Simulation summary

Sc2In3 in Fdd2 by r2SCAN -> width of the hyperbolic region 0.00 eV, average imaginary part of the interband relative permittivity (800–2500 nm) 40
Na2Ba2B10O17(OH)2 in C2, No. 5 by r2SCAN -> average Bader charge of Na 0.90 e, average Bader charge of Ba 1.67 e, average Bader charge of H 0.63 e, average Bader charge of B 2.43 e, average Bader charge of O -1.62 e
Y3Mg2Ag3 in Immm by r2SCAN -> D(EF) 0.52 per eV per atom
lanthanum gold oxide LaAuO2 in R-3m, No. 166 by r2SCAN -> band gap pressure coefficient -2.6 meV/GPa, calculated ∂Eg/∂(ln V) 0.27 eV, calculated volume deformation potential of the minimum direct band gap 1.27 eV, bulk modulus (K) 104 GPa